Calculated properties

Compound & Space group & Method & Volume [A^3/atom] \\
\hline
GaGeSb & R-3m & r²SCAN+SOC & 26.9 \\